Calculated properties

amorphous InGaZnO4 of low density (5.53 g/cm³), O atom (bonded to 1 In, 1 Ga and 2 Zn; 2.82 Å from the defect) at interstitial H (charge -1; as a hydroxyl; nearest metals Ga at 2.4 Å, Ga at 2.5 Å, Zn at 2.5 Å, Zn at 2.7 Å and In at 2.9 Å) by r2SCAN meta-GGA (remark: such values missed their lab check; a learned potential made the glass; metals trap two of the electrons, and in HSE06 such forms are almost never as stable as charge +1; includes a lasting rearrangement of the glass) -> ¹⁷O quadrupolar coupling constant C_Q -1.52 MHz, asymmetry parameter η of the electric field gradient tensor 0.88